Bi₂VSbO₈ in I4̄, pressurized to 20 GPa
functional: DFT-r2SCAN
average volume per atom: 12 Å^3/atom